| Crystal | System | Method | Remark | Result |
|---|---|---|---|---|
| amorphous InGaZnO_x (In/Ga/Zn molar ratio 2/1/2) | metal with a share of the trapped electrons at an O vacancy (charge 0) | LAK on r2SCAN geometries | such values missed their lab check; a learned potential made the glass; some sites may ionize in a larger cell | maximum absolute ⁷¹Ga quadrupolar coupling constant C_Q among 11 sites where that atom is Ga 34.6 MHz; standard deviation (1σ) of the magnitude of the ⁷¹Ga quadrupolar coupling constant C_Q over 11 sites where that atom is Ga 6.5 MHz; size of the quadrupole coupling C_Q of ⁷¹Ga (mean over the 8 sites where it's bonded to 3 O) 18.8 MHz; size of the quadrupole coupling C_Q of ⁷¹Ga (mean over the 3 sites where it's bonded to 4 O) 23.1 MHz |
| amorphous SiO₂ with one OH group per six Si atoms (Si₃₆O₇₅H₆ model) | one HCl molecule | PBE0-D3(BJ) on r2SCAN+rVV10 geometries | not checked against measurements; the glass is a bond-switching model; in some cells the top is approximate, as no saddle converged, or a lower path may be missing | median Ea for permeation (highest transition state on the easiest route through the glass vs. the free gas, n = 5 cells) 0.79 eV; median diffusion barrier over 5 cells (highest point on the lowest-barrier path through the glass, relative to the lowest-energy site) 1.18 eV |